Computed values

According to ωB97X-D3(BJ), the transition state of the gas-phase reaction Ru(EtCp)(dmpd) + SiH(NH2)3 → RuH(EtCp) + Si(NH2)3(CH(C(CH2)(CH3))2) (singlet path; second reactant: a molecular model of a hydride on nitride; surface modeled: silicon nitride; dmpd: 2,4-dimethylpentadienyl) has an incipient Si–C bond distance of 1.93 Å and a Si–C Mayer bond order (forming bond) of 0.90.